First-principles data

Formula & Case & Theory & Remark & Ga 1s binding energy shift without final-state effects, relative to the Ga average in the defect-free film [eV] & Initial-state contribution to the Ga 1s binding energy shift, referenced to the same atom with no defect present [eV] \\
\hline
amorphous InGaZnO4 (cooled at 270 K/ps) & Ga atom (bonded to 4 O; 3.55 Å from the defect) at an O vacancy (charge 0; the missing O was bonded to 2 In and 2 Zn; nearest metals Zn at 1.5 Å, Zn at 1.9 Å, In at 1.9 Å, In at 2.4 Å and Ga at 3.5 Å) & r2SCAN meta-GGA & not checked against measurements; a learned potential made the glass; with the core hole its sign may differ & -0.01 & 0.13 \\